First-principles data

At the PBEsol level, Cu2O3 [Fdd2, orthorhombic] shows a Debye temperature from elastic constants of 444.1 K.
At the r2SCAN level, a neutral C vacancy (site 1 of 2) in Lu4B3C4 [P2/m] (44-atom cell) shows an average DOS within approximately ±0.4 eV of the Fermi level of 0.193 states/eV per atom.
In experiments on As2O3 (monoclinic, P21/c), the band gap is 4.0 eV. At the r2SCAN+D3(BJ) level, As2O3 [P21] shows a theoretical E_g of 3.8 eV.
According to HSE12, an Y2PdGe(110) slab [Amm2, orthorhombic] (11.5 Å film) has a theoretical E_g of 0.0 eV.